Computed values

formula & system & method & remark & result \\
\hline
clean (0001) surface of ruthenium & reaction Hf(NMe2)4 → C8H23HfN4* + H* (by C-H scission; Hf(NMe2)4 = tetrakis(dimethylamido)hafnium) at a full inhibitor layer of (dimethylamino)trimethylsilane (bound by SiMe3(NMe2) → SiC5H14N* + ½ H2; 1.9 per nm²), less one molecule per cell,, 1.57 nm² cell, gas at 10 Pa & transition-state theory on rev-vdW-DF2//r2SCAN+rVV10 & not checked against measurements; an unconfirmed saddle; the inhibitors move aside, over an unknown barrier; with estimated vibrations & log10 of net reaction events per site per second at 150 °C, disregarding competing reactions 4.1; log10 of net reaction events per site per second at 250 °C, disregarding competing reactions 4.1; log10 of net reaction events per site per second at 350 °C, disregarding competing reactions 4.0 \\
amorphous SiO2 with 4.1×10¹⁴ OH/cm² & reaction FC6H4NH2 → C6H5FN* + H* (by N-H scission, opening one of the surface's Si-O bonds), 1.45 nm² cell, gas at 10 Pa & transition-state theory on rev-vdW-DF2//r2SCAN+rVV10 & this method missed its lab check on sticking probabilities; one patch of a glass that a learned potential made; the product can fall back, so it assumes a further step that takes 1 s; the slab has a lower form; with estimated vibrations & log10 of net reaction events per site per second at 150 °C, disregarding competing reactions -11.1; log10 of net reaction events per site per second at 250 °C, disregarding competing reactions -11.6; log10 of net reaction events per site per second at 350 °C, disregarding competing reactions -12.0; log10 of net reaction events per site per second at 450 °C, disregarding competing reactions -12.4 \\